RPBE gives an O vacancy near the interface of SiO$_{2}$ on Si-strained Si$_{0.75}$Ge$_{0.25}$(001) (5.7 Å into the amorphous SiO2 from interface 1, total charge 0, reaction: Si-Si + a free H atom → Si• + H-Si, or a bridge of H) (remark: one path at one site in one model; the start is hardly a minimum; not checked against measurements) an energy of the initial state relative to the neutral site alone and an isolated H atom of 0.12 eV.
r2SCAN with HSE06 band edges gives a Zn-on-Ti substitution (Zn$_{\mathrm{Ti}}$) in rhombohedral barium titanate [R3m, no. 160] (using elemental reference phases for the atomic chemical potentials) (remark: not checked against measurements) a defect formation energy at mid-gap of 6.62 eV and a stable charge state q at midgap E$_{F}$ of -2 e.
ωB97M-V//ωB97X-D3(BJ) gives the gas-phase dissociation ZrCl3(hmds)⁺ → ZrCl3⁺ + hmds (hmds: bis(trimethylsilyl)amido) (remark: not checked against measurements) a dissociation energy (T = 0 K) of 3.74 eV.
r2SCAN on HSE06 geometries gives the Fe–N complex (Fe$_{\mathrm{Ga}}$–N$_{\mathrm{i}}$) in GaN (gallium nitride) (charge +2, spin 2, about C1 symmetry, nucleus: N with 1 N at 1.18 Å, 1 Fe at 1.96 Å and 1 Ga at 2.00 Å, part of the defect, 1.96 Å from the atom with the most spin) (remark: may be spin-contaminated) an e²Qq/h (¹⁴N) of 3.89 MHz and a spin-up minus spin-down electron count in the atom's Voronoi cell of -0.103 electrons.
rev-vdW-DF2 gives the reaction Rh(C2H4)2(acac)* → Rh(C2H4)(acac)* + C2H4* on Rh(111) precovered with 5.7 NH per nm² (1.57 nm² cell, acac: acetylacetonate) (remark: the barrier may be far too high, as the path may not begin at the reactant's lowest pose; DFT didn't follow the whole path) a rhodium-carbon distance in the activated complex (bond being broken) of 2.79 angstrom, a TS imaginary mode frequency with a frozen slab (absolute value) of 146 cm⁻¹, a Bader charge on the adsorbate in the transition state (net) of -0.16 e and a zero-point vibrational energy correction to the forward reaction barrier of -0.13 eV.
r2SCAN ΔSCF on r2SCAN+rVV10 geometries gives a surface Ga atom (bonded to H and 3 O; level with the adsorbate-free surface's top heavy atom) beside reacted trisilylamine (split into H8NSi3 (on Ga and O) and H (on Ga)) on adsorbate-free β-Ga$_{2}$O$_{3}$(010) (at a coverage of 0.73/nm²) (remark: its lab check passed, but had no case like this; the surface is metastable, as it has a lower form; its calibration, in a metal, may not carry over; other products may be lower) a Ga 2p3/2 BE (vs. E$_{vac}$ of the adsorbate-free surface, one-point calibration to experiment) of 1123.26 eV.
DD-PBE0 on HSE06 geometries predicts that the Au–Ga complex (Au$_{\mathrm{Si}}$–Ga$_{\mathrm{Si}}$) in Si (silicon) (charge +1, spin 1/2, about Cs symmetry, nucleus: Si with 4 Si at 2.36 Å, 3.78 Å from the atom with the most spin) has a spin-up minus spin-down electron count in the atom's Voronoi cell of 0.020 electrons.
rev-vdW-DF2//r2SCAN+rVV10 gives the reaction Zr(tfac)4* + 4 H* (on O) → Zr vacancy holding 4 H + Zr(tfac)4(g) (tfac = trifluoroacetylacetonate) at a top Zr atom (originally bonded to 6 O) on clean monoclinic ZrO$_{2}$(-111) surface (1.33 nm² surface cell) (remark: not checked against measurements; a state may be metastable; crowded by its periodic images) an energy to desorb the etch product of 3.50 eV.
HSE06-D3(BJ)//r2SCAN+rVV10 gives the etch step (*N)SiCl3 + HCl(g) → *NH + SiCl4(g) (HCl breaking the last Si-N back bond; once the site has reacted with 2 HCl) on β-Si3N4(0001) with 6.0 Cl and 6.0 NH per nm² (1.50 nm² cell) (remark: includes the strain of a crowded layer; one edge is a state of the slab's back) a calculated thin-slab energy gap before the reaction step, taking surface states into account of 5.02 eV, a slab HOMO energy vs. vacuum before the reaction step of -7.13 eV, an energy of the lowest unoccupied state of the initial slab, referenced to vacuum of -2.11 eV, a calculated electronic band gap of the thin slab in the transition structure, with surface states included of 5.03 eV, a calculated electronic gap of the thin product slab (surface states included, no gas-phase products present) of 5.00 eV and a highest occupied eigenvalue of the reacted slab, referenced to the vacuum level, with no gas-phase products present of -6.90 eV.
DFT (r2SCAN) predicts that Zr at the coincidence interface of Ru(0001) with Ta-terminated WC-type TaN(0001) (one solute atom per 1.01 nm², matched at 16:13 surface cells, rotated by 13.9°, TaN strained by 2.2% and 2.2%) (remark: not checked against measurements; an idealized interface, with no sites tried inside the TaN) has a segregation energy at the most stable site, relative to a substitutional site in bulk Ru (negative = favorable segregation) of -0.35 eV.
r2SCAN+rVV10 predicts that V_O + H near the interface of amorphous Al$_{2}$O$_{3}$ on single-layer MoS$_{2}$ (in the amorphous Al$_{2}$O$_{3}$, 1.5 Å away from interface 1) (remark: one site in one model; not checked against measurements) has a detachment energy of hydrogen as a free atom, with the charge state staying at +1 of 3.91 eV.
r2SCAN+rVV10//rev-vdW-DF2 gives the reaction CH3CH2OH* → CH2CH2OH* + H* on Ru(0001) precovered with 2.9 CH2CHCH2 per nm² (1.02 nm² cell) (remark: the same calculation in rev-vdW-DF2 missed its lab check on clean surfaces' barriers; any barrier to entering the layer is left out) an E$_{TS}$ − E(gas-phase reactant) of 0.02 eV.
r2SCAN+rVV10 gives the ligand transfer F* + NbCl5 → Cl* + NbFCl4, which hands Cl to a top Al atom (originally bonded to 2 O and 2 F) on amorphous Al$_{2}$O$_{3}$ with 7.2 F/nm² (1.11 nm² surface cell) (remark: this method missed its lab check on barriers; a higher saddle may lie on the way; one patch of a glass that a learned potential made; the surface is metastable, as it has a lower form) an activation energy from the adsorbed state of 0.68 eV, a TS energy relative to separated reactants of -0.77 eV, a reverse activation energy from the adsorbed products of 0.14 eV and a highest overall barrier between any state and a later state, with the desorption step counted of 1.45 eV.
hybrid DFT (HSE06) gives the Cu–Ga complex (Cu$_{\mathrm{Zn}}$–Ga$_{\mathrm{Zn}}$) in ZnO (zinc oxide) (charge +1, spin 1/2, about C1 symmetry, nucleus: O with 1 Cu at 1.91 Å and 3 Zn at 1.98 to 1.99 Å, 1.91 Å from the atom with the most spin) a ¹⁷O HFC principal value A$_{ii}$ (lowest in magnitude) of -23.6 MHz, a ¹⁷O HFC principal value A$_{ii}$ (second largest in magnitude) of -23.6 MHz, a ¹⁷O HFC principal value A$_{ii}$ (greatest in magnitude) of -72.1 MHz and a core-polarisation term of the isotropic ¹⁷O HFCC of 12.8 MHz.
LAK on r2SCAN geometries predicts that Cl-doped rutile GeO$_{2}$ (P42/mnm) with 2.08% of the O sites substituted (1.5×10²¹ cm⁻³) (neutral dopants in a periodic supercell, undoped r2SCAN lattice parameters, without SOC) (remark: the same calculation in HSE06 missed its lab check) has a calculated E$_{g}$(doped) − E$_{g}$(undoped), taken between host-like band edges of -0.003 eV.
ωB97X-D3(BJ) gives the vapor-phase conversion of MoCl$_{4}$ and Al(C$_{2}$H$_{5}$)$_{3}$ into Mo(C$_{2}$H$_{5}$)Cl$_{3}$ and Al(C$_{2}$H$_{5}$)$_{2}$Cl by exchange of ligands a newly formed Mo–C bond distance in product 1 of 2.06 angstrom, a Mo-C Mayer BO (bond formed, product 1) of 1.10, a first product's Hirshfeld charge on molybdenum of 0.61 e, a r(Al–Cl) for the bond formed in the second product of 2.11 angstrom, a Mayer bond order of the new Al-Cl bond in the second product of 1.14 and a partial atomic charge of aluminum in the second product (Hirshfeld method) of 0.56 e.
r2SCAN+rVV10 gives the reaction Si-OH + HBr → Si-Br + H2O of one molecule with one Si-OH bond in OH-containing amorphous SiO$_{2}$ (OH/Si molar ratio 1/6, cell composition Si$_{36}$O$_{75}$H$_{6}$) (at one 1.61 Å bond picked as typical, with the attacked Si bonded to 4 O, and the leaving O to 1 H and 1 Si at an angle of 120° to the bond, with the molecule beside it, before it reacts) (remark: the glass is a bond-switching model) a net charge on the attacked Si by Bader partitioning of 3.26 e, a leaving O Bader charge of -1.44 e, a partial charge (Bader) on the molecule's Br of -0.25 e and a Bader effective charge of the H atom that undergoes transfer of 0.27 e.
transition-state theory with Eckart tunneling on ωB97M-V//ωB97X-D3(BJ) predicts that the vapor-phase conversion of HfCl$_{4}$ to Hf(CH$_{3}$C(O)O)Cl$_{3}$ by protonolysis with CH$_{3}$C(O)OH (byproduct HCl) (remark: this method missed its lab check on rates; overstated, as the saddle lies below the reactants) has a decadic logarithm of the reaction rate constant in cm³ per molecule per second at 100 °C in the high-pressure limit of -13.3, a decadic logarithm of the reaction rate constant in cm³ per molecule per second at 200 °C in the high-pressure limit of -13.6, a decadic logarithm of the reaction rate constant in cm³ per molecule per second at 300 °C in the high-pressure limit of -13.7 and a decadic logarithm of the reaction rate constant in cm³ per molecule per second at 400 °C in the high-pressure limit of -13.7.
r2SCAN+rVV10 on r2SCAN geometries gives the recoil ejection of AlO from the surface of initially clean Al(111) with 7.3 O atoms added per nm² (outward-normal kick to the whole AlO group incl. shared ligands, 8 Al-Al, 1 Al-O and 2 O-Al bonds to the surface, Al 0.70 Å below the highest atom, 0.83 nm² cell, 0 K) (remark: the same calculation in r2SCAN missed its lab check on differences between elements' cohesive energies) an unrelaxed binding energy of AlO (cost of removal as a neutral unit, all atoms fixed) of 8.34 eV.
RPBE on r2SCAN+rVV10 geometries gives a shorted capacitor of polar (Pca21) Hf0.5Zr0.5O2 (001) between Mo(110) electrodes (8 cation planes thick, ordered alloy, bcc Mo strained to fit the film, abrupt single-domain model, polarization counted from cubic fluorite, with 1/2 H added for each outermost cation at its top interface, at the top electrode) (remark: the same calculation in r2SCAN+rVV10 missed its lab check; includes any change in the interface's bonding) an electron barrier change ΔΦ$_{n}$ upon polarization switching (away from the electrode minus toward it) of -0.41 eV.
HISS gives gallium vacancy in the vicinity of the interface between a pseudomorphic Al$_{0.25}$Ga$_{0.75}$N layer and GaN(0001) (1.6 Å deep on the Al$_{0.25}$Ga$_{0.75}$N side of interface 1 with Ga-polar (0001) GaN, 4 N neighbours) (remark: one site in one model; the defect moves or rebonds away from this site; a broken-symmetry spin state; the same calculation in HSE06 missed its lab check) an effective correlation energy U_eff at charge state +2 of -0.78 eV and an effective correlation energy U_eff at charge state +1 of 0.86 eV.
hybrid DFT (HSE06) predicts that the Be–Ge complex (Be$_{\mathrm{C}}$–Ge$_{\mathrm{C}}$) in diamond (carbon) (charge -1, spin 1/2, about C3v symmetry, nucleus: C with 4 C at 1.52 to 1.56 Å, 2.67 Å from the atom with the most spin, mean of 3 alike) has an isotropic HFCC for ¹³C of 9.64 MHz, an axial component b of the carbon-13 hyperfine tensor (A∥ = a + 2b) of 1.79 MHz, a spin-up minus spin-down electron count in the atom's Voronoi cell of 0.014 electrons, a s-orbital spin population in the atom's PAW sphere of 0.001 electrons and an integrated p spin density inside the atomic PAW sphere of 0.008 electrons.
DD-PBE0 gives F on O's site in amorphous InGaZnO4 of low density (4.75 g/cm³) (at an O site originally bonded to Ga at 1.82 Å, In at 2.15 Å, In at 2.16 Å) (remark: a learned potential made the glass; not checked against measurements; one site in one model) a Fermi level, counted upwards from the conduction band minimum, at which the ion takes two electrons and parts into a neutral O vacancy and a distant ion (charge +1) of -0.43 eV.
hybrid DFT (HSE06) gives Si on B's site next to a vacancy of B in BN [F-43m] (charge +1, spin 3/2, about Cs symmetry, nucleus: B with 4 N at 1.52 to 1.57 Å, 4.13 Å from the atom with the most spin, mean of 2 alike) an e²qQ/h for ¹¹B of 0.42 MHz, a quadrupole asymmetry parameter of 0.16, a spin-up minus spin-down electron count in the atom's Voronoi cell of -0.005 electrons, a s-orbital spin population in the atom's PAW sphere of -0.004 electrons and an integrated p spin density inside the atomic PAW sphere of -0.011 electrons.
PBE0-D3(BJ)/SMD//B3LYP-D4 gives the aqueous cleavage of the Si-H bond of SiH2(CH3)-H (a cluster model of hydrogen-rich SiC or SiCO) by water (neat H₂O, direct path not via an adduct, 3 added explicit H₂O) (remark: this method missed its lab check) a Gibbs free energy barrier at 25 °C (largest rise from the reactants or any preceding minimum) of 126.9 kJ/mol and a lg(k/s⁻¹) per bond from Eyring theory in pure H2O at 25 °C of -9.4.
HSE06 on r2SCAN geometries predicts that a Zn atom (bonded to 4 O; 3.96 Å from the defect) at interstitial H (charge -1; as H on metal; nearest metals Zn at 1.7 Å, Zn at 1.7 Å, Zn at 2.2 Å, Zn at 2.8 Å and Zn at 3.4 Å) in Ga-Zn-O in the amorphous phase (Ga:Zn at. ratio 1:5) (remark: such values missed their lab check; a learned potential made the glass; usually not the lowest form at this charge) has a ⁶⁷Zn NMR quadrupolar coupling parameter C_Q of -19.0 MHz.
rev-vdW-DF2 predicts that the band of the symmetric Si-C stretch of CH3 bonded to Si (one mode per cell) at the reacting site after the step O-H* + SiMe3(NMe2) → O-SiMe3* + HNMe2 on (0001)-oriented hexagonal La$_{2}$O$_{3}$ with a hydroxylated surface (OH coverage: 10.0 nm⁻²) (cell area 1.2 nm²) (remark: such values missed their lab check in r2SCAN+rVV10; one of several forms of this termination; the product may have lower forms) has a wave number (harmonic) of 590 cm⁻¹.
ωB97M-V/SMD//B3LYP-D4 gives the first transition state in the aqueous cleavage of the Si-N bond of Si(OSiH3)(NH2)2-NHSiH3 (a cluster model of silicon oxynitride) by H2PO4⁻ (3 further explicit waters, etchant at 1 mol/L, associative path; at this point: Si-O forms) a Si(central)–N(leaving) Wiberg index of 0.81, an IAO partial charge of the central Si of 1.81 e, a charge of the departing N atom in the intrinsic atomic orbital basis of -1.19 e and a WBI(Si–O, forming) of 0.10.
r2SCAN+rVV10 predicts that a surface O atom (bonded to Zr, and to Zr of the adsorbate; 0.3 Å above the adsorbate-free surface's top heavy atom) beside the adsorbed product of the step O-H* + (O)2Zr(C5H5)(NMe2)* → (O)3Zr(C5H5)* + HNMe2 (earlier: ZrCp(NMe2)3 binds at O-H and loses NMe2 as HNMe2, then the grafted group loses NMe2 as HNMe2 to another O-H) on ZrO$_{2}$(-111) (monoclinic, hydroxylated, bridging OH at 4.5 nm⁻²) (at a coverage of 0.75/nm²) (remark: the product may have lower forms) has a r(O-Zr) of 2.07 angstrom and an O–Zr(ads) bond length of 1.90 angstrom.
rev-vdW-DF2 predicts that the reaction of adsorbed Si$_{2}$H$_{6}$ with adsorbed F to form adsorbed SiH$_{3}$SiH$_{2}$ and HF on the Si-terminated (210) surface of HfSi (lattice constants b < c < a) (remark: not checked against measurements; an adsorbate has partly split) has a ΔE$_{rxn}$ (species adsorbed separately) of 1.14 eV.
DFT (LDA) gives the 8-formula-unit perovskite BaZrO$_{3}$ cell containing 1 Zn and 2 Ta in place of Zr atoms (lowest-energy ordering found, zero-stress cell, space group P4/m, pseudocubic lattice parameters a ≤ b ≤ c, single domain at 0 K under fixed strain) (remark: not checked against measurements) a c-axis relative permittivity between −1 and +1 MV/cm of 56.2, an induced polarization along c at 1 MV/cm of 4.89 μC/cm² and an energy storage density at 1 MV/cm along c of 2.40 J/cm³.
HISS predicts that Al$_{2}$SiO$_{5}$/GaN(0001) interface with a nearby nitrogen vacancy (3.5-Å depth in GaN relative to interface 2, (000-1) (N-polar) GaN face adjoining Al$_{2}$SiO$_{5}$, bonded to 4 Ga atoms) (remark: one site in one model; a metastable level in HSE06; not converged with the cell's size; an unsure charge correction; the same calculation in HSE06 missed its lab check) has a thermodynamic charge transition level ε(+3/+2) referenced to the GaN valence band maximum of 1.77 eV and a thermodynamic charge transition level ε(+2/+1) referenced to the GaN valence band maximum of 1.52 eV.